Computed values

hybrid DFT (HSE06) gives vacant O site near the junction of Al2O3 with the (001) surface of Si (defect 5.4 Å deep in amorphous Al2O3 from its interface (no. 1) with the top surface of (001)-oriented Si, at a site bound to 4 Al) (remark: one site in one model; shallow levels aren't counted; a lower structure may be missing) a stable charge across the gap of Si of 2 e.